Simulation summary

When monoclinic Sn3As2Se3Te3 (C2/m) is calculated with r2SCAN, the mean distance between the arsenic site and the 6 closest atoms is 2.906 angstrom.